Calculated properties

crystal & case & functional & remark & result \\
\hline
monoclinic HfO2 & Ir(i), μ_tot(q = 0) = 1 μB, μ_tot(q = -1) = 0 μB, q = -1 in a metastable atomic configuration & HISS & one charge is never the lowest (negative U); such values missed their lab check & energy released on relaxing charge state 0 from the equilibrium geometry of charge state -1 to its own 1.41 eV; Huang–Rhys factor on the q = 0 potential energy surface, starting from the q = -1 structure 47; effective phonon energy ħΩ in charge state 0, along the 0/-1 configuration coordinate 26 meV; energy released on relaxing charge state -1 from the equilibrium geometry of charge state 0 to its own 1.48 eV; Huang–Rhys factor on the q = -1 potential energy surface, starting from the q = 0 structure 47; effective phonon energy ħΩ in charge state -1, along the 0/-1 configuration coordinate 28 meV \\
silicon (001) (clean, 2x1 reconstruction) & band of the Si-H stretch of SiH bonded to C and two Si (one mode per cell) at the reacting site after the step Si2H6(g) → Si2H5* + H* (at the two atoms of one dimer (bare Si and bare C)), supercell cross-section 2.4 nm² & r2SCAN+rVV10 & the product may have lower forms & harmonic normal-mode frequency 2157 cm-1; Morse estimate of the anharmonic vibrational wave number 2078 cm-1; harmonic wavenumber after deuteration (H → D) 1549 cm-1 \\
antipolar orthorhombic (Pbca) Hf0.5Zr0.5O2 with Mg on 3.12% of the cation sites and compensating vacancies on 1.56% of the O sites & clamped to the polar phase's (111) plane at -1% biaxial strain, in its own lowest orientation, one quasi-random Zr16Hf15MgO63 cell & r2SCAN+rVV10 & - & O effective coordination number 3.4; mean bond distance of O to its bonded neighbours 2.131 Å \\
the gas-phase dissociation SiOCl⁺ → SiO + Cl⁺ & - & ωB97M-V//ωB97X-D3(BJ) & not checked against measurements & ΔE of dissociation at 0 K 5.48 eV \\
β-Si3N4(0001) with 6.0 NH2 and 6.0 NH per nm² & band of the bend of NH bonded to two Si (the 2nd highest in wavenumber of 4 such; one mode per cell) at the reacting site before the step N-HfCl3* + NH3 → N-HfCl2(NH2)* + HCl (earlier: HfCl4 binds at N-H and loses Cl as HCl), 1.5 nm² cell & r2SCAN+rVV10 & not checked against measurements & infrared intensity per cell for polarization perpendicular to the surface 4.5 km/mol \\
NaCl-type Ga0.75Sc0.25N with La substituting 8.33% of the cations & zero pressure, one Ga32Sc12La4N48 SQS & r2SCAN+rVV10 & not checked against measurements & a-axis lattice parameter 4.470 Å \\
fluorinated α-Al2O3(0001), with 15.3 F per nm² & reaction Al* + 3 F* + Hhfac(g) → Al vacancy + AlF2(hfac)(g) + HF(g) at a top Al atom (originally bonded to 3 O and 3 F), 1.37 nm² cell & rev-vdW-DF2//r2SCAN+rVV10 & r2SCAN+rVV10 missed its lab check on which materials etch & overall ΔE per removed atom 3.20 eV \\
acetic acid adsorbed on bare β-Ga2O3(010) & coverage 0.73 per nm², reacted: split into C2H3O2 (on Ga) and H (on O), 1 O-H bond opened & HSE06-D3//r2SCAN+rVV10 & the surface is metastable, as it has a lower form; other products may be lower & E_ads for reactive adsorption from the gas phase (negative if exothermic) -3.33 eV \\
a free-standing (101) film of 8 cation layers cut from polar orthorhombic (Pca21) ZrO2 & polar axis c, with 2 H2O taken up on each face and 1 × (H⁺ taken off on the positive face and H⁺ added on the negative face) per 37 Å² cell & r2SCAN on r2SCAN+rVV10 geometries & not checked against measurements & surface energy γ (mean of both faces, relative to the crystal and free H2O at 0 K) 0.21 J/m2; energy with respect to the bulk monoclinic (P21/c) phase and isolated H2O at 0 K 112.2 meV per cation; E_rel of the parent crystal (reference: bulk monoclinic P21/c) 50.0 meV per cation; ΔE per cell for H2O uptake by the bare film (ΔE < 0 is favorable) -7.804 eV \\
bare Ru(0001) & reaction [C2H5O]* + Hf(NMe2)4 → NMe2* + [C2H5O]Hf(NMe2)3 (Hf(NMe2)4 = tetrakis(dimethylamido)hafnium) at a full inhibitor layer of ethanol (bound by EtOH → C2H5O* + ½ H2; 5.7 per nm²), less one molecule per cell,, 1.57 nm² cell & rev-vdW-DF2//r2SCAN+rVV10 & not checked against measurements & ΔE, separated reactants → adsorbed products -0.07 eV \\
amorphous indium-gallium oxide (1:2 In:Ga) & H atom (of a hydroxyl; nearest O at 0.973 and 2.33 Å; its O has Ga at 1.89 Å (which has 4 O), Ga at 2.00 Å (5 O)) at an O vacancy holding two H (charge +2; as one H on metal and a hydroxyl; the missing O was bonded to 4 Ga; nearest metals Ga at 1.8 Å, Ga at 2.0 Å, Ga at 2.2 Å, Ga at 2.2 Å and Ga at 3.3 Å) & HSE06 on r2SCAN geometries & such values missed their lab check, which had only other elements; a learned potential made the glass & ²H QCC (C_Q) 0.275 MHz; EFG asymmetry parameter η 0.12 \\
tetragonal (P42/nmc) ZrO2 with La on 6.25% of the cation sites and compensating vacancies on 1.56% of the O sites & clamped to the polar phase's (111) plane at +2% biaxial strain, in its own lowest orientation, one quasi-random Zr30La2O63 cell & r2SCAN+rVV10 & the tetragonal cell is distorted, and is tetragonal only on average & La effective coordination number 7.5; mean bond distance of La to its bonded neighbours 2.442 Å; Zr effective coordination number 6.4; mean bond distance of Zr to its bonded neighbours 2.150 Å; O effective coordination number 3.3; mean bond distance of O to its bonded neighbours 2.160 Å \\
decomposition of chemisorbed or physisorbed AlHCl to surface-bound AlCl and H on Al/Ir-terminated IrAl(110) & - & r2SCAN+rVV10//rev-vdW-DF2 & the same calculation in rev-vdW-DF2 missed its lab check; a bond is so stretched that an adsorbate may be little more than its pieces & forward activation barrier from the adsorbed reactant 0.14 eV \\
gaseous Cu(OMe)2 & name: dimethoxocopper & B2GP-PLYP-D3(BJ)//ωB97X-D3(BJ) & not checked against measurements & first vertical ionization energy 8.38 eV \\
N2 adsorbed on Si-terminated tetragonal MoSi2(112) & - & rev-vdW-DF2 & - & adsorption-induced change in zero-point energy 0.02 eV; net Bader charge of the adsorbate -0.04 e; ΔΦ upon adsorption (1 adsorbate per 1.24 nm²) 0.00 eV; largest harmonic frequency of the adsorbed species 2336 cm-1 \\
amorphous indium-gallium oxide (3:1 In:Ga) & In atom (bonded to 6 O at 2.13 to 2.34 Å), defect-free, melt-quenched sample 3 & LAK on r2SCAN geometries & such values missed their lab check, which had only other elements; a learned potential made the glass & C_Q(¹¹⁵In) 218 MHz \\